Simulation summary

| Compound | Space group | Case | Theory | Computed E_gap [eV] |
|---|---|---|---|---|
| Ca4Pd4ZnAg | C2/m, #12 | - | optPBE-vdW | 0.00 |
| GeZr3C3Sn | Pmm2, #25 | - | DFT (LDA) | 0.00 |
| MoRuAu | I4mm, #107 | - | hybrid DFT (HSE06) | 0.00 |
| Nb5Ni | Cmmm | +1% biaxial strain in the (001) plane | hybrid DFT (HSE06) | 0.00 |